Calculated properties

amorphous WO3 with 4.1 OH per nm² (a model of tungsten's native oxide), reaction [C2H5O]* + MoCl5 → Cl* + [C2H5O]MoCl4 at a full inhibitor layer of ethanol (bound by EtOH + OH* → C2H5O* + H2O; 3.4 per nm²), 1.46 nm² cell / rev-vdW-DF2//r2SCAN+rVV10 (remark: not checked against measurements; one patch of a glass that a learned potential made) / energy of the separated products relative to the separated reactants: 0.05 eV
(101)-oriented α-cristobalite SiO2 capped with 4.9 Cl atoms per nm² of surface, reaction Cl* + Hf(MeCp)2Me(OMe) → OMe* + Hf(MeCp)2MeCl (Hf(MeCp)2Me(OMe) = methoxo(methyl)bis(methylcyclopentadienyl)hafnium), in-plane cell area 1.63 nm² / optB88-vdW//r2SCAN+rVV10 (remark: not checked against measurements) / adsorbed-product state energy with respect to the isolated reactants: -1.31 eV / energy of the separated products relative to the separated reactants: -0.71 eV / E_des of the gaseous product: 0.61 eV
bare Cu(111), reaction AlHMe2 → AlMe2* + H* (AlHMe2 = hydridodimethylaluminium) at a full inhibitor layer of aniline (bound by aniline → C6H6N* + ½ H2; 5.4 per nm²), less one molecule per cell,, 1.48 nm² cell / optB88-vdW//r2SCAN+rVV10 (remark: not checked against measurements) / adsorbed-product state energy with respect to the isolated reactants: -0.93 eV
Si0.5Ge0.5(100) with OH on each dimer's Si and H on its Ge, on alternate sides of the row, reaction Ge-H* + Ru(tmm)(CO)3 → Ge-Ru(CO)3(tmm·H)* (Ru(tmm)(CO)3 = tricarbonyl(trimethylenemethane)ruthenium), in-plane cell area 1.22 nm² / HSE06-D3(BJ)//r2SCAN+rVV10 (remark: not checked against measurements; one random arrangement of the alloy) / adsorbed-product state energy with respect to the isolated reactants: -1.17 eV
clean (0001) facet of Ru, reaction C7H18NSi* → CH2* + C6H16NSi* at a full inhibitor layer of (diethylamino)trimethylsilane (bound by SiMe3(NEt2) → SiC7H18N* + ½ H2; 1.9 per nm²), in-plane cell area 1.57 nm² / rev-vdW-DF2//r2SCAN+rVV10 (remark: r2SCAN+rVV10 missed its lab check on layers' densities and losses; the products may lie far above their lowest places) / ΔE_rxn to the adsorbed products: -0.13 eV
Si(100)-(2×1), with one H on each dimer atom, carrying the product of Si-H* + Ru(cymene)(chd) → Si-Ru(cymene)(chd·H)*, reaction Ru(cymene)(chd·H)* + H2 → Ru(chd·H)(H2)* + cymene (with further changes of bonds), in-plane cell area 1.18 nm² / ωB97M-V//r2SCAN+rVV10 (remark: not checked against measurements; other bonds change too; the gaseous product is hardly bound there; the precursor's own reaction is doubtful) / adsorbed-product state energy with respect to the isolated reactants: 0.36 eV
a-Al2O3 (7.2 OH/nm²), reaction O-H* + MoO2(acac)2 → O-MoO2(acac)* + Hacac (MoO2(acac)2 = bis(acetylacetonato)dioxomolybdenum) at a full inhibitor layer of acetylacetone (enol) (bound by Hacac + OH* → C5H7O2* + H2O; 3.6 per nm²), less one molecule per cell,, in-plane cell area 1.11 nm² / rev-vdW-DF2//r2SCAN+rVV10 (remark: not checked against measurements; one patch of a glass that a learned potential made; the inhibitors move aside, over an unknown barrier; the slab has a lower form) / adsorbed-product state energy with respect to the isolated reactants: -0.17 eV / energy of the separated products relative to the separated reactants: 0.08 eV
bare W(110), reaction LaCp3 → C15H14La* + H* (by C-H scission; LaCp3 = tris(cyclopentadienyl)lanthanum) at a full inhibitor layer of aniline (bound by aniline → C6H6N* + ½ H2; 2.7 per nm²), 1.48 nm² cell / optB88-vdW//r2SCAN+rVV10 (remark: not checked against measurements; the inhibitors move aside, over an unknown barrier) / adsorbed-product state energy with respect to the isolated reactants: -0.50 eV
amorphous MoO3 with 4.1 × 10¹⁴ OH/cm² (model of Mo native oxide), reaction Ru(EtCp)2 → C14H17Ru* + H* (by C-H scission; Ru(EtCp)2 = bis(ethylcyclopentadienyl)ruthenium) at a full inhibitor layer of pyridine (bound by pyridine → C5H4N* + H*; 2.0 per nm²), in-plane cell area 1.46 nm² / r2SCAN+rVV10 (remark: not checked against measurements; a structure isn't fully relaxed; its electronic state is in doubt; one patch of a glass that a learned potential made) / adsorbed-product state energy with respect to the isolated reactants: 1.38 eV
a-HfO2 (6.7 OH/nm²), reaction O-H* + Ge2H6 → O-GeH3* + GeH4, in-plane cell area 1.19 nm² / r2SCAN+rVV10 (remark: not checked against measurements; one patch of a glass that a learned potential made) / adsorbed-product state energy with respect to the isolated reactants: -0.43 eV / energy of the separated products relative to the separated reactants: 0.00 eV / E_des of the gaseous product: 0.43 eV
TiN(111), with a full layer of NH in the places of the next N, reaction N-H* + MoOCl4 → N-MoCl4(OH)*, 0.93 nm² cell / optB88-vdW//r2SCAN+rVV10 (remark: not checked against measurements) / adsorbed-product state energy with respect to the isolated reactants: -1.12 eV
amorphous RuO2 film on Ru(0001) bearing 3.8 OH/nm² (model of the native oxide on Ru), reaction C2H3O2* + H2O → AcOH + OH* at a full inhibitor layer of acetic acid (bound by AcOH + OH* → C2H3O2* + H2O; 3.8 per nm²), in-plane cell area 1.57 nm² / r2SCAN+rVV10 (remark: this method missed its lab check on layers' densities and losses; a structure isn't fully relaxed; its electronic state is in doubt; one patch of a glass that a learned potential made; other bonds change too) / adsorbed-product state energy with respect to the isolated reactants: -0.15 eV / E_des of the gaseous product: 1.11 eV